Calculated properties

* 4H-silicon carbide (P63mc, No. 186), C vacancy defect next to substitutional vanadium on the Si site, at h-C and h-Si lattice sites, total magnetization 1 μB for q = 0 and 0 μB for q = -1: r2SCAN (remark: the spin is unsure; such energies were too low in their lab check) vertical transition energy for radiative electron capture, initial charge state 0 0.83 eV, vertical excitation energy from the defect level to the CBM, initial charge state -1 1.80 eV, classical (Franck-Condon) emission energy for radiative hole capture at charge -1 0.81 eV, Franck-Condon photoionization energy for hole release from charge 0 1.78 eV
* silicon, Ga_Si-Au_Si, net magnetization 1 μB (q = +1), 2 μB (q = 0): r2SCAN (remark: the spin is unsure; such energies were too low in their lab check) vertical transition energy for radiative electron capture, initial charge state +1 0.64 eV, vertical excitation energy from the defect level to the CBM, initial charge state 0 0.70 eV, classical (Franck-Condon) emission energy for radiative hole capture at charge 0 0.07 eV, Franck-Condon photoionization energy for hole release from charge +1 0.14 eV
* baddeleyite-type hafnia, v_O-N_O, O sites with 4 Hf ligands, mean bond length 2.20 Å, and 3 Hf ligands, mean bond length 2.08 Å, net spin moment 1 μB when the charge is 0 and 0 μB when it is -1, metastable geometry at charge -1: DD-r2SCAN (remark: such values missed their lab check) vertical transition energy for radiative electron capture, initial charge state 0 0.57 eV, vertical excitation energy from the defect level to the CBM, initial charge state -1 2.60 eV